Simulation summary

| formula | space group | case | functional | result |
|---|---|---|---|---|
| ScTbGe | - | (001)-oriented film, roughly 8 Å in thickness, outermost Tb sites occupied by Lu | PBEsol | mean distance to the nearest neighbour 2.942 Å; height between the outermost atoms 5.055 Å; distance from a replaced site to the nearest atom of the rest of the film 3.002 Å |
| Hf4ZrC5 | I4/mmm | (110) surface, 9.2 Å film | HSE12s | work function 4.14 eV |
| NdAl2Ge2 | P-3m1 | (11-20) surface, 6.3 Å film | PBEsol | work function 3.89 eV |
| ZnRuHf2 | P4/mmm, no. 123 | neutral Zn on the Ru site, 32-atom supercell | PBEsol | density of states within about 0.4 eV of the Fermi level 0.457 states/eV per atom |